Calculations on TiOI2 (space group R3m, rhombohedral) with rev-vdW-DF2 yield an elastic constant C33 of 40.65 GPa, an elastic constant C44 of 7.10 GPa and a Poisson's ratio (Hill average) of 0.338.